Simulation summary

formula  space group  system  method  remark  result
4H-CSi  P63mc, no. 186  H–Si complex (H_i–Si_C), at a hexagonal (h) C lattice site, total spin moment 1 μB in the 0 charge state and 0 μB in the -1 charge state, a metastable rather than ground state in the -1 charge state  HISS  one charge is never the lowest (negative U); such values missed their lab check  ΔE_rel at q = 0, initial geometry q = -1 0.95 eV; S (q = 0, from the q = -1 geometry) 11; effective phonon energy ħΩ in charge state 0, along the 0/-1 configuration coordinate 83 meV; ΔE_rel at q = -1, initial geometry q = 0 0.91 eV; S (q = -1, from the q = 0 geometry) 11; effective phonon energy ħΩ in charge state -1, along the 0/-1 configuration coordinate 80 meV
alpha-Al2O3  R-3c, no. 167  Ge incorporated on the Al sublattice, spin-polarized, total moment 0 μB at charge state -1 and 1 μB at charge state -2  DD-r2SCAN  one charge is never the lowest (negative U); such values missed their lab check  ΔE_rel at q = -1, initial geometry q = -2 1.84 eV; S (q = -1, from the q = -2 geometry) 56; effective phonon energy ħΩ in charge state -1, along the -1/-2 configuration coordinate 28 meV; ΔE_rel at q = -2, initial geometry q = -1 2.12 eV; S (q = -2, from the q = -1 geometry) 70; effective phonon energy ħΩ in charge state -2, along the -1/-2 configuration coordinate 26 meV
HfO2  Pca21  N on O's site, on the O site with 3 Hf neighbours at a mean 2.10 Å, net spin 1 μB at charge +2 and 0 μB at charge +1, in a metastable form at charge +1  HISS  such values missed their lab check  ΔE_rel at q = +2, initial geometry q = +1 1.34 eV; S (q = +2, from the q = +1 geometry) 33; effective phonon energy ħΩ in charge state +2, along the +2/+1 configuration coordinate 36 meV; ΔE_rel at q = +1, initial geometry q = +2 1.31 eV; S (q = +1, from the q = +2 geometry) 35; effective phonon energy ħΩ in charge state +1, along the +2/+1 configuration coordinate 33 meV
monoclinic Ga2O3  -  vacancy–C complex (V_O–C_O), at O sites with 3 Ga neighbors (average 1.91 Å) and 4 Ga neighbors (average 2.01 Å), spin moment 1 μB in the -1 charge state and 0 μB in the -2 charge state, with the -2 charge state in a metastable structure  DD-r2SCAN  one charge is never the lowest (negative U); such values missed their lab check  ΔE_rel at q = -1, initial geometry q = -2 1.17 eV; S (q = -1, from the q = -2 geometry) 35; effective phonon energy ħΩ in charge state -1, along the -1/-2 configuration coordinate 28 meV; ΔE_rel at q = -2, initial geometry q = -1 1.10 eV; S (q = -2, from the q = -1 geometry) 33; effective phonon energy ħΩ in charge state -2, along the -1/-2 configuration coordinate 27 meV
tetragonal O3SrTi  -  Pd incorporated on the Ti sublattice, spin-polarized, total moment 1 μB at charge state -1 and 2 μB at charge state -2  HISS  depends on the cell's size; may include a distortion of the host itself; such values missed their lab check  ΔE_rel at q = -1, initial geometry q = -2 1.32 eV; S (q = -1, from the q = -2 geometry) 31; effective phonon energy ħΩ in charge state -1, along the -1/-2 configuration coordinate 36 meV; ΔE_rel at q = -2, initial geometry q = -1 1.39 eV; S (q = -2, from the q = -1 geometry) 32; effective phonon energy ħΩ in charge state -2, along the -1/-2 configuration coordinate 37 meV
wurtzite OZn  P63mc, no. 186  Re incorporated on the Zn sublattice, spin-polarized, total moment 2 μB at charge state +3 and 3 μB at charge state +2  DD-r2SCAN  such values missed their lab check  ΔE_rel at q = +3, initial geometry q = +2 1.43 eV; S (q = +3, from the q = +2 geometry) 51; effective phonon energy ħΩ in charge state +3, along the +3/+2 configuration coordinate 26 meV; effective phonon energy ħΩ in charge state +2, along the +3/+2 configuration coordinate 27 meV; full width at half maximum of the emission band at 0 K for hole capture at charge +2 0.48 eV
wurtzite AlN  P63mc, no. 186  N self-interstitial, spin-polarized, total moment 1 μB at charge state -2 and 0 μB at charge state -3  DD-r2SCAN  one charge is never the lowest (negative U); such values missed their lab check  ΔE_rel at q = -2, initial geometry q = -3 1.48 eV; S (q = -2, from the q = -3 geometry) 27; effective phonon energy ħΩ in charge state -2, along the -2/-3 configuration coordinate 51 meV; ΔE_rel at q = -3, initial geometry q = -2 1.90 eV; S (q = -3, from the q = -2 geometry) 29; effective phonon energy ħΩ in charge state -3, along the -2/-3 configuration coordinate 64 meV
InGaZnO4  P2/m  vacancy of In next to interstitial H, with its cations ordered, on the In site with 6 O neighbours at a mean 2.19 Å, net spin 2 μB at charge +2 and 1 μB at charge +1  DFT (r2SCAN)  the same atoms are lower as another defect; one charge would lose its carrier to a band; such values missed their lab check  ΔE_rel at q = +1, initial geometry q = +2 1.54 eV
diamond-cubic Ge  -  substitutional Pd, spin-polarized, total moment 1 μB at charge state +1 and 0 μB at charge state 0  DFT (r2SCAN)  the spin is unsure; one charge would lose its carrier to a band; such values missed their lab check  ΔE_rel at q = +1, initial geometry q = 0 0.06 eV; S (q = +1, from the q = 0 geometry) 7.3; effective phonon energy ħΩ in charge state +1, along the +1/0 configuration coordinate 8 meV; ΔE_rel at q = 0, initial geometry q = +1 0.02 eV; S (q = 0, from the q = +1 geometry) 3.5; effective phonon energy ħΩ in charge state 0, along the +1/0 configuration coordinate 7 meV
monoclinic O2Zr  P21/c, no. 14  Pt incorporated on the Zr sublattice, spin-polarized, total moment 1 μB at charge state +1 and 0 μB at charge state 0  DD-r2SCAN  such values missed their lab check  ΔE_rel at q = +1, initial geometry q = 0 0.93 eV; S (q = +1, from the q = 0 geometry) 23; effective phonon energy ħΩ in charge state +1, along the +1/0 configuration coordinate 34 meV; ΔE_rel at q = 0, initial geometry q = +1 1.05 eV; S (q = 0, from the q = +1 geometry) 24; effective phonon energy ħΩ in charge state 0, along the +1/0 configuration coordinate 38 meV
ordered Hf0.5Zr0.5O2  Pc, no. 7  Y incorporated on the Zr sublattice, spin-polarized, total moment 1 μB at charge state 0 and 0 μB at charge state -1  HISS  the same atoms are lower as another defect; such values missed their lab check  ΔE_rel at q = 0, initial geometry q = -1 1.26 eV; S (q = 0, from the q = -1 geometry) 38; effective phonon energy ħΩ in charge state 0, along the 0/-1 configuration coordinate 28 meV; ΔE_rel at q = -1, initial geometry q = 0 1.43 eV; S (q = -1, from the q = 0 geometry) 41; effective phonon energy ħΩ in charge state -1, along the 0/-1 configuration coordinate 30 meV
diamond (C)  -  B interstitial, spin-polarized, total moment 1 μB at charge state 0 and 0 μB at charge state -1  HISS  the same atoms are lower as another defect; may be a broken-symmetry spin state; it has rearranged away from the named sites; such values missed their lab check  ΔE_rel at q = 0, initial geometry q = -1 0.41 eV; S (q = 0, from the q = -1 geometry) 8.0; effective phonon energy ħΩ in charge state 0, along the 0/-1 configuration coordinate 51 meV; ΔE_rel at q = -1, initial geometry q = 0 0.55 eV; S (q = -1, from the q = 0 geometry) 7.9; effective phonon energy ħΩ in charge state -1, along the 0/-1 configuration coordinate 70 meV